{"compound": "MoV2N", "space_group": "C2/m, no. 12", "method": "DFT (r2SCAN)", "mean Mo-site bond distance (CN = 2) [Å]": 2.161}
{"compound": "Pb2FeO2F2", "space_group": "I4/mmm, no. 139", "method": "DFT (PBEsol)", "cell volume per atom [Å^3/atom]": 15}
{"compound": "Sc2PtAg", "space_group": "P4/mmm", "method": "DFT (PBEsol)", "mean Fermi velocity ⟨vF⟩ [10⁵ m/s]": 5.026, "Drude ħω_p (rms average over x, y and z) [eV]": 5.841, "intraband plasma frequency ωp (E ∥ ab) [eV]": 5.911, "Drude plasma energy ħω_p along the c axis [eV]": 5.699, "directionally averaged resistivity–mean free path product [10⁻¹⁶ Ω m²]": 8.360, "basal-plane ρλ [10⁻¹⁶ Ω m²]": 8.201}
{"compound": "Sr2BiSbO6", "space_group": "R-3, no. 148", "system": "under an applied pressure of 2 GPa", "method": "DFT (r2SCAN)", "remark": "without LO-TO splitting", "highest optical phonon frequency at Γ [1/cm]": 697}
{"compound": "Si3Se4", "space_group": "Pbam, no. 55", "method": "PET-MAD-S 1.6 (machine-learned potential)", "ΔHf [eV per atom]": -0.1}
{"compound": "TaRhSn", "space_group": "F-43m", "method": "PET-OMAD-S (machine-learned potential)", "G_VRH [GPa]": 73.95, "modulus of elasticity (Hill average) [GPa]": 194.2, "C11 [GPa]": 268.2, "C12 [GPa]": 125.5, "C44 [GPa]": 75.72, "VRH Poisson's ratio": 0.313}
{"compound": "VNi2", "space_group": "Cmcm, no. 63", "method": "DFT (r2SCAN)", "ΔHf [eV per atom]": -0.2}
{"compound": "BaAl2Si2", "space_group": "I4/mmm, no. 139", "method": "DFT (PBEsol)", "ΔHf [eV per atom]": -0.3}
{"compound": "Ba2HfZrO6", "space_group": "Fm-3m, no. 225", "system": "under an applied pressure of 20 GPa", "method": "DFT (PBEsol)", "remark": "without LO-TO splitting", "highest optical phonon frequency at Γ [1/cm]": 929}
{"compound": "MoPd4", "space_group": "R-3m", "system": "-0.75% biaxial strain in the (0001) plane", "method": "DFT (LDA)", "electronic density of states near the Fermi level (within about 0.2 eV) [states/eV per atom]": 1.320}
{"compound": "MgHgO2", "space_group": "R-3m", "system": "at 16 GPa", "method": "GW (G0W0 from PBE)", "computed minimum vertical band gap [eV]": 3.104}
{"compound": "ScCo2Pb", "space_group": "Fm-3m, no. 225", "method": "PET-OMat-S (machine-learned potential)", "lowest optical phonon frequency at Γ (imaginary shown as negative) [1/cm]": 167.5}